orthorhombic Co<sub>6</sub>Sn<sub>3</sub>Ti<sub>2</sub>Zr [Immm] by DFT-r2SCAN → E<sub>f</sub> -0.39 eV/atom
hexagonal Au<sub>3</sub>InSn<sub>2</sub> [P-6m2] by DFT-r2SCAN → E<sub>f</sub> 0.08 eV/atom
rhombohedral BaCu<sub>2</sub>Sn [R-3m] by rev-vdW-DF2 → E<sub>f</sub> -0.21 eV/atom
cubic InLaScZn [F-43m] by MACE-MPA-0 (machine-learned potential) → E<sub>f</sub> -0.37 eV/atom
Pt4Zn3Al [I4/mmm] by DFT-HSE06 → E<sub>f</sub> -0.86 eV/atom
tetragonal Ag<sub>2</sub>AlCu<sub>2</sub>InZr<sub>2</sub> [P-4m2] by MACE-MPA-0 (machine-learned potential) → E<sub>f</sub> -0.20 eV/atom
tetragonal AuCuPd [I4mm] by SevenNet-l3i5 (machine-learned potential) → E<sub>f</sub> -0.11 eV/atom
tetragonal HfNiPt<sub>2</sub> [I4/mmm] by SevenNet-l3i5 (machine-learned potential) → E<sub>f</sub> -0.88 eV/atom
orthorhombic FeMnNb<sub>4</sub>Ta<sub>4</sub> [Cmmm] by DFT-r2SCAN → E<sub>f</sub> 0.02 eV/atom
monoclinic Au<sub>6</sub>Sb<sub>3</sub>SeTe<sub>2</sub> [Cm] by DFT-r2SCAN → E<sub>f</sub> -0.02 eV/atom
orthorhombic Ga<sub>2</sub>MgN<sub>4</sub>Si [Pmm2] by PBEsol+D3 (remark: doubtful: it includes the strain energy of another functional's geometry) → E<sub>f</sub> -1.09 eV/atom
cubic AlF<sub>6</sub>Y [Fm-3m] by DFT (LDA) → E<sub>f</sub> -4.06 eV/atom
tetragonal Pd<sub>3</sub>Ru<sub>3</sub>Si<sub>4</sub>Ta<sub>2</sub> [I4/mmm] by r²SCAN+D3(BJ)-ATM → E<sub>f</sub> -0.39 eV/atom
trigonal CdPb<sub>4</sub>SnTe<sub>6</sub> [P-3m1] by PET-MAD-S 1.6 (machine-learned potential) → E<sub>f</sub> -0.47 eV/atom
monoclinic Pt<sub>3</sub>S<sub>4</sub>Se<sub>2</sub> [C2/m] by HSE06+D3(BJ) → E<sub>f</sub> -0.51 eV/atom
cubic NbOSc<sub>3</sub> [Pm-3m] by r²SCAN+D3(BJ) → E<sub>f</sub> -1.20 eV/atom